formula	space group	system	functional	result
PbNiF6	R-3	-	r2SCAN	mass per unit volume 5.90 g cm⁻³; E_compound − E_competing phases -30 meV/atom; E_coh 3.76 eV atom⁻¹
Rb2PtAs2	Cmcm	-	a learned potential, harmonic, on a structure that the potential relaxed and DFT didn't	MLIP-predicted lowest ω_opt(Γ) (< 0 if imaginary) 41 1/cm; ω_max(Γ) (MLIP, no LO-TO splitting) 288 1/cm; minimum phonon frequency over cell-doubling q-points with a machine-learned interatomic potential (negative values denote imaginary frequencies) 26 1/cm; imaginary soft-mode frequency from an ML potential (most negative value, 0 if none) 0 1/cm; highest phonon frequency from a machine-learned interatomic potential 289 1/cm; average vibrational frequency calculated with a machine-learned force field 109 1/cm
CuS2Br6	P-1	(110) facet	r²SCAN+rVV10	surface energy 0.21 J/m2
TaMo	Cmmm	-	r2SCAN	mass per unit volume 13.78 g cm⁻³; E_compound − E_competing phases 93 meV/atom; E_coh 6.86 eV atom⁻¹; DOS at EF 0.71 per eV per atom
In2AlP3	Imm2	carriers: holes, per-atom: 0.05	r2SCAN	r2SCAN superconducting transition temperature at a doping of 0.05 holes per atom 0.0 K; anisotropic Tc at a doping of 0.05 holes per atom (r2SCAN) 0.0 K; λ (r2SCAN, 0.05 holes/atom) 0.206; r2SCAN ωln for hole doping of 0.05 per atom 18.3 meV
Li2Pt3Ge	R-3m	-	r2SCAN	root mean square Fermi velocity 6.46 10⁵ m/s; plasma frequency ωp along a 4.10 eV; b-axis plasma frequency 4.10 eV; intraband plasma frequency for c-axis polarisation 4.17 eV
KGa3	I-4m2	(100) facet	r2SCAN	surface energy 0.58 J/m2
Zr3Cu4Ge2	P-62m	-	r2SCAN	mass per unit volume 7.85 g cm⁻³; E_compound − E_competing phases -16 meV/atom; E_coh 5.02 eV atom⁻¹; DOS at EF 0.36 per eV per atom
Ho3Fe4Ge4	Immm	-	r2SCAN	volume per atom 17.4 A^3/atom
Zr2MnFe3	R-3m	j: 1.4, double counting: fixed, bands: r2scan, kelvin: 600	r²SCAN+DMFT at 600 K with J = 1.4 eV and a fixed double counting, paramagnetic, with an assumed rate for phonons	paramagnetic-state electrical resistivity at 600 K from dynamical mean-field theory 137 micro-ohm cm; Seebeck coefficient S of the paramagnetic phase at T = 600 K from DMFT -2 μV K⁻¹
Bi24Ta2O41	P222	-	r2SCAN	largest squared coupling factor of the longitudinal thickness mode 0.6 %; highest longitudinal piezoelectric charge constant 11.2 pC/N; piezoelectric coefficient e33 along the direction of its maximum 0.49 C m⁻²; maximum e31,f 1.44 C m⁻²; largest g33 over all crystal orientations 23.1 mV m/N; highest thin-film figure of merit for energy harvesting (e31,f²/ε) 3.2 GPa
CoAs2O6	P-31m	-	HSE06	phonon mean free path at 50% cumulative lattice thermal conductivity at room temperature (BTE, HSE06) 41.1 nm; four-phonon scattering rate normalized to the total rate for heat-carrying phonons at room temperature (BTE at the HSE06 level) 6.1 %; fraction of bulk lattice thermal conductivity retained at a grain size of 50 nm at room temperature (HSE06) 50.7 %